## Ge(110), with one H on each top Ge atom, after replacing 0.7 H per nm² by Cl, reaction H(surface) + 1/2 Cl2(g) → Cl(surface) + 1/2 H2(g), 1.36 nm² cell
HSE06//r2SCAN+rVV10 results
remark: r2SCAN+rVV10 missed its lab check on metals
integral reaction energy at this coverage, averaged from zero coverage: -1.50 eV

## restructured amorphous Al2O3 surface bearing OH groups following uptake of 1.8 HCl per nm², reaction HCl(g) → HCl(surface, split or whole), 1.11 nm² cell
rev-vdW-DF2//r2SCAN+rVV10 results
remark: not checked against measurements; a rebuilt layer, which a real surface needn't reach; one patch of a glass that a learned potential made
coverage-averaged reaction energy, 0.9 nm⁻² → this coverage: -0.87 eV

## S/4H-SiC(11-20) at 0.9 S per nm², starting from the bare surface, reaction H2S(g) → S(surface) + H2(g), 1.07 nm² cell
RPA@PBEsol//r2SCAN+rVV10 results
remark: r2SCAN+rVV10 missed its lab check on metals
integral reaction energy at this coverage, averaged from zero coverage: -1.23 eV

## initially clean m-ZrO2(001) with 5.6 HF/nm² adsorbed (rearranged structure), reaction HF(g) → HF(surface, split or whole), 1.07 nm² cell
r2SCAN+rVV10 results
remark: not checked against measurements; a rebuilt layer, which a real surface needn't reach
integral reaction energy at this coverage, averaged from zero coverage: -2.16 eV
coverage-averaged reaction energy, 2.8 nm⁻² → this coverage: -1.86 eV

## Si(111) slab with I surface coverage of 3.9 atoms per square nanometre, built from the bare (2×2) surface with adatoms and rest atoms, reaction HI(g) → I(surface) + 1/2 H2(g), 1.53 nm² cell
rev-vdW-DF2//r2SCAN+rVV10 results
remark: r2SCAN+rVV10 missed its lab check on metals; a rebuilt layer, which a real surface needn't reach
integral reaction energy at this coverage, averaged from zero coverage: -1.85 eV

## H-adsorbed Au(100) (θ = 0.7 H/nm², initially adsorbate-free surface), reaction H(g) → H(surface), 1.34 nm² cell
RPBE//r2SCAN+rVV10 results
remark: r2SCAN+rVV10 missed its lab check
integral reaction energy at this coverage, averaged from zero coverage: -2.02 eV